- CS2 (space group #64): HSE06+D3 energy at which optical absorption first reaches 10 per micrometre 4.337 eV, reflectance at 589 nm 11.31 %, RI at 589 nm 2.014, imaginary part of the refractive index at 589 nm 0.000, RI at 193 nm 0.056, imaginary part of the refractive index at 193 nm 0.571